Calculated properties

PBEsol ΔSCF on r²SCAN+rVV10 geometries gives a surface Pt atom (bonded to 9 Pt, and to C of the adsorbate; 0.2 Å above the adsorbate-free surface's top heavy atom; one of 3 alike) beside intact adsorbed Mo(CO)6 on bare Pt(111) surface (coverage = 0.94/nm2) (remark: its lab check passed, but had no case like this; at best metastable, as a reacted form is lower) a core-level Pt 4f7/2 binding energy (from the Fermi level, calibrated to one measured line) of 71.72 eV and a core-level Pt 4f7/2 binding-energy shift (relative to the substrate's own line) of 0.66 eV.